DFT results

When a Zn atom (bonded to 4 O and 1 H; to 5 O without the defect; 1.76 Å from the defect) at interstitial H (charge -1; as H on metal; nearest metals Zn at 1.6 Å, Zn at 1.8 Å, Ga at 2.8 Å, Ga at 3.0 Å and In at 3.1 Å) in a-InGaZnO4 cooled at a rate of 3 × 10¹² K/s is calculated with HSE06 on r2SCAN geometries (remark: such values missed their lab check; a learned potential made the glass; usually not the lowest form at this charge), the QCC C_Q for Zn-67 is 20.8 MHz.